{"formula": "gas-phase reaction Zr(OMe)4 + H2O → Zr(OH)(OMe)3 + MeOH", "xc": "ωB97M(2)//PBE0-D3(BJ)", "remark": "not checked against measurements", "reaction enthalpy at 298 K [kJ/mol]": 10.3}
{"formula": "gas-phase reaction Pt(MeCp)Me3 + NH3 → Pt(MeCp)Me2(NH2) + CH4", "xc": "r2SCAN-D4//PBE0-D3(BJ)", "remark": "not checked against measurements", "reaction enthalpy at 298 K [kJ/mol]": 11.6}
{"formula": "gas-phase reaction Al(CH3)F2 → Al(CH3)F + F", "xc": "CCSD(T)//PBE0-D3(BJ)", "remark": "not checked against measurements", "reaction enthalpy at 298 K [kJ/mol]": 663.9}
{"formula": "gas-phase reaction AsH2(tBu) → As(tBu) + H2", "xc": "CCSD(T)//PBE0-D3(BJ)", "remark": "not checked against measurements", "reaction enthalpy at 298 K [kJ/mol]": 160.7}
{"formula": "gas-phase oxidative addition IrCp(CO) + SiH2Cl2 → Ir(SiH2Cl)CpCl(CO)", "xc": "PW6B95-D3(BJ)//ωB97X-D3(BJ)", "remark": "the same calculation in ωB97M-V missed its lab check on transition metals' reaction enthalpies; strong spin-orbit coupling is left out", "reaction enthalpy at 298 K [kJ/mol]": -212.6}
{"formula": "gas-phase reaction Al(CH3CH(CH2)CH3)2(EtCp) → Al(CH3CH(CH2)CH3)(EtCp)(CH3) + CH3CHCH2", "xc": "ωB97M-V//PBE0-D3(BJ)", "remark": "not checked against measurements", "reaction enthalpy at 298 K [kJ/mol]": 82.0}
{"formula": "the gas-phase protolysis Co(CH2CHCH2)(CO)3 + HCl → CoCl(CO)3 + CH3CHCH2", "xc": "CCSD(T)//ωB97X-D3(BJ)", "remark": "the same calculation in ωB97M-V missed its lab check on transition metals' reaction enthalpies; a large T1 diagnostic", "reaction enthalpy at 298 K [kJ/mol]": 2.0}
{"formula": "gas-phase reaction SiH2Br2 + NH3 → SiH2Br(NH2) + HBr", "xc": "PBE0-D3(BJ)", "reaction enthalpy at 298 K [kJ/mol]": 27.2, "reaction entropy at 298 K and 1 bar [J/(mol K)]": 2}
{"formula": "gas-phase protolysis Ir(MeCp)(chd) + HCl → Ir(chd)Cl + MeCpH", "case": "MeCpH: 1-methylcyclopentadiene, chd: 1,3-cyclohexadiene", "xc": "PBE0-D3(BJ)//ωB97X-D3(BJ)", "remark": "the same calculation in ωB97M-V missed its lab check on transition metals' reaction enthalpies", "reaction enthalpy at 298 K [kJ/mol]": 101.7}
{"formula": "exchange reaction BBr3(g) + AlCl3(g) → BBr2Cl(g) + AlBrCl2(g)", "xc": "PBE0-D3(BJ)//ωB97X-D3(BJ)", "remark": "not checked against measurements", "reaction enthalpy at 298 K [kJ/mol]": -10.4}
{"formula": "gas-phase reaction Si(CH3)2(N(CH3)2)2 + Si(O)(OSiH3)3 → Si(CH3)2(N(CH3)2)(N(CH2)(CH3)) + Si(OH)(OSiH3)3", "case": "second reactant: a molecular model of a non-bridging oxygen, which is an Si-O radical; surface modeled: silica", "xc": "PW6B95-D3(BJ)//ωB97X-D3(BJ)", "remark": "not checked against measurements", "reaction enthalpy at 298 K [kJ/mol]": -127.5}
{"formula": "gas-phase reaction VO(OiPr)3 + HF → VOF(OiPr)2 + iPrOH", "xc": "CCSD(T)//PBE0-D3(BJ)", "remark": "not checked against measurements", "reaction enthalpy at 298 K [kJ/mol]": -4.9}
{"formula": "gas-phase reaction Al(C2H5)2(EtCp) → Al(C2H5)2 + EtCp", "xc": "optB88-vdW//PBE0-D3(BJ)", "remark": "not checked against measurements", "reaction enthalpy at 298 K [kJ/mol]": 303.2}
{"formula": "the gas-phase reaction cyclo[CHCHCHCHCHCHCHCH] → cyclo[CCHCHCCHCHCHCH] + H2", "xc": "RPBE//PBE0-D3(BJ)", "remark": "not checked against measurements", "reaction enthalpy at 298 K [kJ/mol]": 240.9}
{"formula": "gas-phase reaction NiCl2 + HCOOH → Ni(HCOO)Cl + HCl", "xc": "ωB97M-V//ωB97X-D3(BJ)", "remark": "this method missed its lab check on transition metals' reaction enthalpies", "reaction enthalpy at 298 K [kJ/mol]": 0.9, "Gibbs energy of reaction at 100 °C and 1 bar [kJ/mol]": 0.8, "Gibbs energy of reaction at 200 °C and 1 bar [kJ/mol]": 0.7, "Gibbs energy of reaction at 300 °C and 1 bar [kJ/mol]": 0.5, "Gibbs energy of reaction at 400 °C and 1 bar [kJ/mol]": 0.3}
{"formula": "gas-phase reaction Zn(NMe2)2 + HF → ZnF(NMe2) + HNMe2", "xc": "ωB97M-V//PBE0-D3(BJ)", "remark": "not checked against measurements", "reaction enthalpy at 298 K [kJ/mol]": -59.6, "Gibbs energy of reaction at 298 K and 1 bar [kJ/mol]": -70, "Gibbs energy of reaction at 500 K and 1 bar [kJ/mol]": -79, "Gibbs energy of reaction at 700 K and 1 bar [kJ/mol]": -88}
{"formula": "gas-phase reaction BiH2(NMe2) → BiH + HNMe2", "xc": "PBE0-D3(BJ)", "remark": "not checked against measurements; spin-orbit coupling is treated only roughly", "reaction enthalpy at 298 K [kJ/mol]": -18.3, "reaction entropy at 298 K and 1 bar [J/(mol K)]": 132}
{"formula": "gas-phase reaction SiH2(NMe2)2 + NH3 → SiH(NH2)(NMe2)2 + H2", "xc": "ωB97M(2)//PBE0-D3(BJ)", "reaction enthalpy at 298 K [kJ/mol]": -56.9}
{"formula": "the gas-phase reaction Ir(hfac)(CO)2 → Ir(hfac)(CO) + CO", "case": "hfac: hexafluoroacetylacetonate", "xc": "ωB97M(2)//PBE0-D3(BJ)", "remark": "not checked against measurements", "reaction enthalpy at 298 K [kJ/mol]": 293.8}
{"formula": "gas-phase protolysis CoCp(CO)2 + N2H4 → Co(NH2NH)(CO)2 + CpH", "xc": "r2SCAN-D4//ωB97X-D3(BJ)", "remark": "the same calculation in ωB97M-V missed its lab check on transition metals' reaction enthalpies", "reaction enthalpy at 298 K [kJ/mol]": 100.9}
{"formula": "gas-phase reaction Zr(vinyl)Cl3 → ZrHCl3 + C2H2", "xc": "ωB97M(2)//PBE0-D3(BJ)", "remark": "not checked against measurements", "reaction enthalpy at 298 K [kJ/mol]": 195.0}
{"formula": "gas-phase protolysis MoCp(CO)2(NO) + N2H4 → Mo(NH2NH)(CO)2(NO) + CpH", "xc": "PW6B95-D3(BJ)//ωB97X-D3(BJ)", "remark": "the same calculation in ωB97M-V missed its lab check on transition metals' reaction enthalpies", "reaction enthalpy at 298 K [kJ/mol]": 134.1}
{"formula": "gas-phase reaction Rh(acac)(cod) → Rh(cyclo[CH2CH2CHCHCH2CHCHCH])(acac) + H", "case": "acac: acetylacetonate, cod: 1,5-cyclooctadiene", "xc": "r2SCAN+rVV10//PBE0-D3(BJ)", "remark": "not checked against measurements", "reaction enthalpy at 298 K [kJ/mol]": 350.7}
{"formula": "gas-phase reaction Al(MeCp)(CH3)2 → AlH(CH3)2 + cyclo[C(CH2)CHCHCHCH]", "xc": "ωB97M-V//PBE0-D3(BJ) in PySCF", "remark": "this method missed its lab check", "reaction enthalpy at 298 K [kJ/mol]": 201.5}
{"formula": "gas-phase reaction InH2(tBu) → InH + isobutane", "xc": "r2SCAN-D4//PBE0-D3(BJ)", "remark": "not checked against measurements", "reaction enthalpy at 298 K [kJ/mol]": -31.7}
{"formula": "gas-phase reaction H2O2 → H2 + O2", "xc": "CCSD(T)//PBE0-D3(BJ)", "remark": "not checked against measurements; the program warned about an electronic state", "reaction enthalpy at 298 K [kJ/mol]": 137.7}
{"formula": "the gas-phase reaction ZnCl2 + HF → ZnFCl + HCl", "xc": "ωB97M-V//PBE0-D3(BJ)", "remark": "not checked against measurements", "reaction enthalpy at 298 K [kJ/mol]": 59.0, "Gibbs energy of reaction at 298 K and 1 bar [kJ/mol]": 56, "Gibbs energy of reaction at 500 K and 1 bar [kJ/mol]": 54, "Gibbs energy of reaction at 700 K and 1 bar [kJ/mol]": 52}
{"formula": "the gas-phase addition WO2Cl2 + SiH4 → WO(SiH3)(OH)Cl2", "xc": "CCSD(T)//ωB97X-D3(BJ)", "remark": "not checked against measurements", "reaction enthalpy at 298 K [kJ/mol]": 56.2}
{"formula": "the gas-phase ligand exchange TiCl4 + AlI3 → TiCl3I + AlClI2", "xc": "PW6B95-D3(BJ)//ωB97X-D3(BJ)", "remark": "not checked against measurements", "reaction enthalpy at 298 K [kJ/mol]": -0.3}
{"formula": "gas-phase reaction SiH3OCH(CH3)2 → SiHOCH(CH3)2 + H2", "xc": "rev-vdW-DF2//PBE0-D3(BJ)", "remark": "not checked against measurements", "reaction enthalpy at 298 K [kJ/mol]": 158.7}
{"formula": "the gas-phase reaction AsH3 + HF → AsH2F + H2", "xc": "r2SCAN-D4//PBE0-D3(BJ)", "reaction enthalpy at 298 K [kJ/mol]": 19.3}
{"formula": "bimolecular oxidative-addition reaction between PtCl2(CO)2(g) and CH3OH(g) producing PtH(CH3O)Cl2(CO)2(g)", "xc": "PBE0-D3(BJ)//ωB97X-D3(BJ)", "remark": "the same calculation in ωB97M-V missed its lab check on transition metals' reaction enthalpies", "reaction enthalpy at 298 K [kJ/mol]": 184.3}